[Pt(C₂H₄NO₂)(OH)₃(H₂O)](aq), octahedral, singlet, ligand bound by 1 amine N and 1 carboxyl O; ligand, in any protonation state: glycinate
functional: B3LYP-D4/C-PCM with 12 explicit outer waters
d_av(Pt–O_carboxyl): 2.023 Å
average Pt–N(amino) bond distance: 2.057 Å
average Pt–OH bond length: 2.003 Å
mean bond length ⟨Pt–O_w⟩: 2.066 Å
number of solute–H···OH₂ hydrogen bonds to the outer waters: 6
count of accepted hydrogen bonds from outer-sphere water: 7